gallium aluminum nitride (GaAlN2) (P3m1) by PET-OMAD-S (machine-learned potential) => mean lattice thermal conductivity at 300 K 159.1 W/(m K), lattice thermal conductivity across the c axis at 300 K 182.7 W/(m K), lattice thermal conductivity along the c axis at 300 K 111.7 W/(m K), mean lattice thermal conductivity at 300 K with a single isotope of each element 171.3 W/(m K)
LiAgIn2S4 (I-4) by r2SCAN meta-GGA => energy of formation -0.87 eV/atom
ZrIr2Zn (Fm-3m), on the lattice of ZrCu2Zn by r2SCAN meta-GGA => mean distance to the nearest neighbour 2.668 Å, mean distance from the Ir site to its 8 nearest neighbours 2.668 Å
YRh intermetallic (P6_3/mmc) by optB88-vdW => theoretical band gap 0.00 eV
lithium gallium fluoride (LiGaF4) (Cmmm) by PET-MAD-S 1.6 (machine-learned potential) (remark: without LO-TO splitting) => top optical phonon 572 cm-1
AlSc3Ru2 intermetallic (P4/mmm) by DFT (PBEsol) (remark: without LO-TO splitting) => top optical phonon 329 cm-1
potassium magnesium fluoride (K3Mg2F7) (I4/mmm) by MS0 => hole mass (harmonic mean over directions) 3.654 m_e
hafnium zirconium niobium nitride (Hf2ZrNbN4) (P-6m2) by HSE06 hybrid DFT => density of states within about 0.2 eV of the Fermi level 0.321 states/eV per atom